First-principles data

## Zn at the coincidence interface of Rh(111) with TiN(001), substituting on the most compressed Rh site, one solute atom per 1.00 nm², matched at 16:11 surface cells, rotated by 4.3°, TiN strained by 2.4% and -0.8%
r2SCAN results
remark: not checked against measurements; an idealized interface, with no sites tried inside the TiN
dopant or impurity segregation energy, bulk Rh substitutional site as zero (negative if trapped): -0.16 eV